Calculated properties

Task: estimate the DFT-PBE result for SiPb(10-10) surface (#186) (11.5 Å film).
Answer: surface energy 0.5 J/m2

Q: What does DFT-PBEsol give for Ti_In (site 3 of 3) in ordered In0.75Ga0.25P (#1) (1 in 12)?
A: The substitution energy is 0.0 eV.

Q: What does DFT (LDA) give for a sheet of orthorhombic GeS (Pnma) (3 layers) (remark: doubtful)?
A: The cleavage energy is 0.5 J/m2.

Q: What does DFT-PBEsol give for Ta2MoCN2 (#38)?
A: The elastic Debye temperature is 572.9 K.

Task: estimate the revPBE result for AgAl6(11-20) surface (#148) (7.5 Å film).
Answer: density of states within about 0.2 eV of the Fermi level 0.360 states/eV per atom

Task: estimate the EAM (force field) result for hcp palladium(10-10) surface (14.4 Å film).
Answer: surface energy 1.6 J/m2
When Pd (fcc, Fm-3m) is measured, the mean surface energy is 2.1 J/m².

Task: estimate the HSE06@PBE result for B3 beryllium telluride(110) surface (5.9 Å film).
Answer: calculated band gap 1.8 eV
Measurements on bulk BeTe (F-43m) find a band gap of 2.8 eV (indirect).

Task: estimate the DFT-PBEsol result for ordered Ta1.5Nb0.5O5 (#6).
Answer: energy of mixing from Ta2O5 and Nb2O5 in the Pmmn structure 0.976 meV/atom